Simulation summary

ScBiSe$_3$ (#8); r2SCAN+D3(BJ); bulk elastic modulus 36 GPa
Sc$_6$CuTe$_2$ (#189); MACE-MPA-0 (machine-learned potential); bulk elastic modulus 67 GPa
BeCdSi2P4 (I-4); DFT-r2SCAN; bulk elastic modulus 91 GPa
Al$_5$AsTe$_2$Se$_2$ (#71); PET-OMAD-S (machine-learned potential); bulk elastic modulus 60 GPa
Zr$_2$ZnN (#63); DFT-PBEsol; bulk elastic modulus 153 GPa
EuZnSbF (#129); SevenNet-0 (machine-learned potential); bulk elastic modulus 51 GPa
BaSrUNiO$_6$ (#216); PET-OMat-S (machine-learned potential); bulk elastic modulus 114 GPa
TiNi$_5$ (#216); DFT-PBEsol; bulk elastic modulus 217 GPa
NiBi$_2$O$_6$ (#136); DFT-r2SCAN (remark: doubtful); bulk elastic modulus 157 GPa
Fe$_5$CoPd$_4$ (#47); PET-OMat-S (machine-learned potential); bulk elastic modulus 97 GPa
Fe$_3$GaSi$_2$ (#191); SevenNet-l3i5 (machine-learned potential); bulk elastic modulus 158 GPa
Sr2AuP (R3m); DFT-HSE06; bulk elastic modulus 30 GPa
K$_2$RbAuBr$_2$ (#44); DFT-r2SCAN; bulk elastic modulus 14 GPa
Li$_2$Sr$_2$AsP (#26); DFT-r2SCAN; bulk elastic modulus 43 GPa
MgZr4Zn (P4/mmm); DFT-PBEsol; bulk elastic modulus 75 GPa
BaIr$_4$Si$_4$ (#87); DFT-PBEsol; bulk elastic modulus 174 GPa
Cr$_2$Pd$_2$C (#166); DFT-PBEsol; bulk elastic modulus 231 GPa
Ba$_7$SrPd$_2$Au$_6$ (#42); MACE-MPA-0 (machine-learned potential); bulk elastic modulus 30 GPa
Sc$_4$BBi$_2$ (#139); DFT-PBEsol; bulk elastic modulus 71 GPa
W4Ru3Ir (Fmm2); PET-OMAD-S (machine-learned potential); bulk elastic modulus 314 GPa
Rh$_8$Pd (#139); PET-OMat-S (machine-learned potential); bulk elastic modulus 234 GPa
Ti$_3$Mo$_2$C$_5$ (#12); DFT-r2SCAN; bulk elastic modulus 303 GPa
FeMn$_2$CoNi$_8$ (#162); MACE-MPA-0 (machine-learned potential); bulk elastic modulus 164 GPa
Ba$_3$SnN (#194); DFT-PBEsol; bulk elastic modulus 25 GPa
Rb$_2$In$_2$As$_2$O (#12); DFT-r2SCAN; bulk elastic modulus 29 GPa
Ta$_2$WMn (#225); DFT-PBEsol; bulk elastic modulus 254 GPa
Ag$_2$AuGaF$_6$ (#12); DFT-PBEsol; bulk elastic modulus 56 GPa
SrAl$_2$Ge$_2$ (#69); DFT-r2SCAN (remark: doubtful: it relaxed to a cell whose proportions differ from the given one's by over 8%); bulk elastic modulus 51 GPa
AgAuCu$_2$F$_{12}$ (#5); SevenNet-l3i5 (machine-learned potential); bulk elastic modulus 46 GPa
Nb6Mn5Ru (Immm); PET-OMat-S (machine-learned potential); bulk elastic modulus 207 GPa
Ni3RhAg2Cu6 (I4mm); SevenNet-0 (machine-learned potential); bulk elastic modulus 150 GPa
half-Heusler TiNiGe; DFT-r2SCAN; bulk elastic modulus 160 GPa